Simulation summary

Crystal, Symmetry, System, Theory, Strain-induced change in total energy [meV per atom], σ_uniaxial (tensile > 0) [GPa]
orthorhombic WMo2Si6, #21, "-2.4% strain along [001], no Poisson relaxation", GGA-PBE, 11.01, -11.20